DFT results

We ran HSE06 on a C vacancy near the interface of SiO2 on 4H-SiC(11-20) (in 4H-SiC, 6.8 Å from interface 2, site coordinated by 4 Si) (remark: one site in one model; shallow levels aren't counted) and found that its stable charge state at the VBM of 4H-SiC is 2 e and its q at E_F = E_CBM (4H-SiC) is -2 e.